Q: What does GGA-PBEsol give for Fe5Ni3 (C2)?
A: The shortest distance from Fe to its first shell of neighbours is 2.399 Å and the longest distance from Fe to its first shell of neighbours is 2.648 Å.

Task: estimate the rVV10 result for VFeP2S6 (C2).
Answer: shortest distance from Fe to its first shell of neighbours 2.417 Å and longest distance from Fe to its first shell of neighbours 2.691 Å